La2Ni2AsP (No. 187), neutral Ni-site vacancy (V_Ni) (next to 3 P), 24-atom cell by vdW-DF-cx => DOS near EF (about ±0.4 eV) 0.563 states/eV per atom
HfNbO4 (No. 113), neutral Nb-site vacancy (V_Nb), 24-atom cell by r2SCAN+D3(BJ) (remark: doubtful: a missing or small moment may come from starting with too little spin, or none) => DOS near EF (about ±0.4 eV) 0.382 states/eV per atom